Calculations on RbNaLaBr₅ (space group No. 15) with r²SCAN+rVV10 yield an energy separation between the two highest valence bands of 0.04 eV.

With r²SCAN, we obtain for NiRh₄CuGa₂ (space group No. 123) a R(450 nm) of 56 %, a R(550 nm) of 58 %, a R(633 nm) of 61 % and a R(650 nm) of 61 %.

With r²SCAN, we obtain for Pd₈AuTe₂ (space group No. 12) a calculated bandgap energy of 0.00 eV.

With r²SCAN, we obtain for Ba3Ga2Pb2 (space group Immm) a CIE L* of 76, a color coordinate a* of -2, a colour coordinate b* of 5 and a CIELAB chroma C* of 5.

Calculations on orthorhombic perovskite KCaF₃ with r²SCAN yield a C44 of 19.8 GPa, a C55 of 31.6 GPa and a C66 of 23.1 GPa.

With r²SCAN with spin–orbit coupling, we obtain for NaBaVO₄ (space group No. 63) a spin splitting of the valence band of 0.00 meV, a valence-band spin-splitting coefficient α of 0.00 eV Å, a conduction band spin-splitting energy of 0.00 meV and a conduction-band spin-splitting constant α of 0.00 eV Å.

Calculations on Ba₄Bi₃O₁₀ (space group No. 139) with r²SCAN yield a partial DOS of Ba 5d states at EF per eV and Ba atom of 0.009, a partial DOS of Bi 6s states at EF per eV and Bi atom of 0.22, a partial DOS of Bi 6p states at EF per eV and Bi atom of 0.053 and a partial DOS of O 2p states at EF per eV and O atom of 0.15.

With r²SCAN, we obtain for TiNb₂Al₂ (space group No. 127) a bulk modulus B0 of 150 GPa.

With r²SCAN, we obtain for Hf₅Ru₄Au (space group No. 123) a CIE L* of 75, a color coordinate a* of 0.00, a colour coordinate b* of 5 and a CIELAB chroma C* of 5.

With r²SCAN, we obtain for Fe₂RhPd (space group No. 123) a modulus of rigidity of 64.2 GPa, a Young modulus of 173 GPa, a Poisson's ratio σ of 0.35, a crystallographic density Dx of 9.78 g/cm³, an inverse volume compressibility of 191 GPa and a Ranganathan–Ostoja-Starzewski anisotropy index of 0.86.

With r²SCAN, we obtain for KCr₃S₃ (space group No. 176) a separation of the two highest valence bands in the VBM spin channel of 0.00 eV.

With r²SCAN, we obtain for Zr₈RhPd₃ (space group No. 123) a R(450 nm) of 59 %, a R(550 nm) of 61 %, a R(633 nm) of 62 % and a R(650 nm) of 63 %.

With r²SCAN, we obtain for Sr₃Cu₄Ga₂ (space group No. 12) a V/N of 22.1 Å³ per atom.

With r²SCAN+rVV10, we obtain for CsNaTcCl₆ (space group No. 163) an electron effective mass m* of 17.00 m0.

Calculations on K₂CuAuBr₆ (space group No. 139) with r²SCAN+rVV10 yield an electron occupation of the 3p subshell per potassium atom of 6.0, an occupied K 3p band centre relative to the VBM of -13.50 eV, an electron occupation of the 3d subshell per copper atom of 9.6, an occupied Cu 3d band centre relative to the VBM of -1.98 eV, an electron occupation of the 5d subshell per gold atom of 9.3 and an occupied Au 5d band centre relative to the VBM of -4.19 eV.

Calculations on TlBa₂(OH)₇ (space group No. 15) with r²SCAN yield an electron effective mass m* of 0.54 m0.

With r²SCAN, we obtain for Sc₂InGa₂ (space group No. 127) a magnitude of the In quadrupole coupling constant of 28.7 MHz, a highest In NQR frequency of 4.78 MHz, an EFG Vzz (Ga) of -6.84 ×10²¹ V/m², an electric field gradient asymmetry η at the gallium nucleus of 0.84, a magnitude of the Ga quadrupole coupling constant of 28.3 MHz and a highest Ga NQR frequency of 15.7 MHz.

Calculations on K₂EuNb₅O₁₅ (space group No. 55) with r²SCAN yield an electron occupation of the 3p subshell per potassium atom of 6.0, an occupied K 3p band centre relative to the VBM of -11.66 eV, an electron occupation of the 5d subshell per europium atom of 1.0, an occupied Eu 5d band centre relative to the VBM of -3.01 eV, an electron occupation of the 4f subshell per europium atom of 6.3 and an occupied Eu 4f band centre relative to the VBM of -1.01 eV.

When CuWO4 (P-1) is measured, the bulk modulus is 139 GPa. With r²SCAN, we obtain for CuWO4 (space group P-1) a pressure coefficient of the band gap dE_g/dP of -42.8 meV/GPa, a calculated change in band gap per unit volumetric strain of 3.03 eV, a fractional change in magnetic moment per fractional change in volume of 0.10 and an inverse volume compressibility of 70.8 GPa.

Calculations on ScAl3N4 (space group Cm) with r²SCAN shifted to the HSE06 gap yield a refractive index extrapolated to infinite wavelength of 2.14, a high-frequency dielectric constant ε∞ of 4.58, a 589 nm refractive index of 2.19, a double refraction at long wavelengths of 0.039, a double refraction for 589 nm light of 0.044 and a V-number of 31.

With r²SCAN, we obtain for Ca₂Ru₂O₇ (space group No. 46) a mean net atomic charge of Ca from Bader analysis of 1.62 e, a mean net atomic charge of Ru from Bader analysis of 2.18 e and a mean net atomic charge of O from Bader analysis of -1.09 e.

With r²SCAN, we obtain for CaCuScS₃ (space group No. 11) a pressure coefficient of the band gap dE_g/dP of -15.9 meV/GPa, a calculated change in band gap per unit volumetric strain of 1.08 eV, a calculated dE_g^dir/d ln V of 0.89 eV and an inverse volume compressibility of 67.8 GPa.

With r²SCAN+rVV10, we obtain for SrSn₂Se₃ (space group No. 71) a pressure coefficient of the band gap dE_g/dP of -59.4 meV/GPa, a calculated change in band gap per unit volumetric strain of 3.10 eV, a calculated dE_g^dir/d ln V of 2.78 eV and an inverse volume compressibility of 52.1 GPa.

With r²SCAN shifted to the HSE06 gap, we obtain for K₂LiBO₃ (space group No. 5) a lowest photon energy with direct absorption coefficient α_dir ≥ 1 μm⁻¹ of 6.47 eV, a calculated onset energy in excess of the band gap Eg of 0.94 eV, a lowest photon energy with direct absorption coefficient α_dir ≥ 10 μm⁻¹ of 7.88 eV, an α_dir(589 nm) of 0.00 per μm and an ideal solar cell efficiency η (thickness L = 0.5 μm, direct absorption) of 0.0 %.

With r²SCAN, we obtain for Zr₃Rh₉Sn₃Si₂ (space group No. 189) an electron occupation of the 5p subshell per tin atom of 2.7, an occupied Sn 5p band center relative to the Fermi level of -4.03 eV, an electron occupation of the 3p subshell per silicon atom of 2.7 and an occupied Si 3p band center relative to the Fermi level of -4.83 eV.

With r²SCAN shifted to the HSE06 gap with spin–orbit coupling, we obtain for FrPaF₆ (space group No. 148) a n⊥c (λ = 589 nm) of 1.52 and a RI at 589 nm (along c) of 1.54.

With r²SCAN, we obtain for CaAuZn₂Si (space group No. 107) a formation energy per atom of -0.50 eV atom⁻¹.

With r²SCAN with spin–orbit coupling, we obtain for C₄H₅AgN₄O₃ (space group No. 4) a spin splitting of the valence band of 0.00 meV and a conduction band spin-splitting energy of 0.00 meV.

With r²SCAN+rVV10, we obtain for TlScGeI6 (space group P312) an electron occupation of the 6s subshell per thallium atom of 2.0, an occupied Tl 6s band centre relative to the VBM of -4.16 eV, an electron occupation of the 6p subshell per thallium atom of 1.0, an electron occupation of the 3d subshell per scandium atom of 1.6, an electron occupation of the 4s subshell per germanium atom of 2.0 and an occupied Ge 4s band centre relative to the VBM of -6.37 eV.

Calculations on NaMo2(PO4)3 (space group C2) with HSE yield a calculated smallest direct band-gap energy Eg,dir of 1.91 eV.

With r²SCAN+rVV10, we obtain for C15H17CuN5O (space group P21) an electron effective mass m* of 7.90 m0.

Calculations on Fe2Rh3Al (space group Cmmm) with r²SCAN yield a density of states at the Fermi energy of 0.57 per eV per atom.